First-principles data

InGaZnO<sub>4</sub> quenched into the amorphous state at 270 K ps⁻¹, Zn atom (bonded to 4 O and 1 H; to 4 O without the defect; 2.02 Å from the defect) at interstitial H (charge -1; as H on metal; nearest metals Zn at 1.6 Å, Zn at 2.0 Å, In at 2.7 Å, Ga at 2.8 Å and Zn at 3.1 Å) by DFT-r2SCAN (remark: such values missed their lab check; a learned potential made the glass; usually not the lowest form at this charge; includes a lasting rearrangement of the glass) -> quadrupole coupling C_Q of ⁶⁷Zn -31.6 MHz, field-gradient asymmetry η 0.33
polar orthorhombic Hf<sub>0.5</sub>Zr<sub>0.5</sub>O<sub>2</sub> (space group Pca2_1) with 12.5% of the cations replaced by Al and 6.25% of the anions replaced by F, relaxed lattice parameters and positions (zero stress), one Hf<sub>14</sub>Zr<sub>14</sub>Al<sub>4</sub>O<sub>60</sub>F<sub>4</sub> SQS, no configurational averaging by r²SCAN+rVV10 (remark: a more distorted form of the stress-free polar phase is lower) -> density 7.685 g/cm³, effective polar phonon frequency 287 cm-1
monolayer In<sub>2</sub>Se<sub>3</sub> with the α-In<sub>2</sub>Se<sub>3</sub>-type structure, ε<sub>xx</sub> = ε<sub>yy</sub> = -4%, uniform P → −P switching in a fixed cell by DFT (LDA) (remark: not checked against measurements; rough) -> barrier out of a deeper well on the path 134 meV per 5-atom cell
anatase TiO2 with 2 Er for Ti and 1 O vacancy in 8 formula units, lowest arrangement found, stress-free, space group P1, the ideal anatase cell's axes a ≤ b by PBEsol on r²SCAN+rVV10 geometries (remark: this method missed its lab check; the anatase cell is probably only metastable; the anatase cell is partly reconstructed) -> optical permittivity along a 5.32, optical permittivity along b 5.15, optical permittivity along c 5.34
Si (space group Fd-3m), recoiling Si atom, bonded to 4 Si, 144-atom cell at 0 K, kicked along [0.84 -0.49 -1], 15° from pointing at a bonded neighbour, on a line that passes 0.6 Å from the Si atom 2.3 Å ahead, one trajectory after a recoil of 14.3 eV by r²SCAN molecular dynamics -> distance of the struck atom from its site (at 3.43 fs) 0.34 Å, distance of the struck atom from its site (at 5.83 fs) 0.56 Å, distance of the struck atom from its site (at 8.54 fs) 0.77 Å, distance of the struck atom from its site (at 12.2 fs) 0.96 Å, distance of the struck atom from its site (at 17.53 fs) 1.08 Å, distance of the struck atom from its site (at 25.08 fs) 1.17 Å
gas-phase dissociation GaMe(OH) → Ga(OH) + CH3 by ωB97M-V//ωB97X-D3(BJ) (remark: not checked against measurements) -> bond dissociation energy at 0 K 0.85 eV
model 3 of a 4H-SiC slab with SiO<sub>2</sub>-covered polar surfaces, O atom (bonded to 1 C at 1.29 Å and 1 Si at 1.69 Å with an angle of 140°; bonded to the added C; 1.5 Å into the amorphous SiO2 from the interface at the C face (000-1) of 4H-SiC) at interstitial C (charge +2; 1.0 Å into the amorphous SiO2 from the interface at the C face (000-1) of 4H-SiC) in a stack by DFT-HSE06 (remark: one small model of the interface; atoms move off their sites; a lower structure may be missing) -> intrinsic-atomic-orbital (IAO) charge of O (ground state) -0.50 e
Ru(CH<sub>3</sub>)Cl(CO)<sub>3</sub>* dissociation to RuCl(CO)<sub>3</sub>* + CH<sub>3</sub>* on RuAl(100)-Al by harmonic transition-state theory on r²SCAN+rVV10//rev-vdW-DF2 (remark: the same calculation in rev-vdW-DF2 missed its lab check on barriers; no saddle, as the path falls straight to the products) -> log10 of the forward rate constant in s⁻¹ (200 °C) 9.7, log10 of the forward rate constant in s⁻¹ (300 °C) 10.3, log10 of the forward rate constant in s⁻¹ (400 °C) 10.7, log10 of the backward rate constant in s⁻¹ (300 °C, per site at unit coverages) 1.9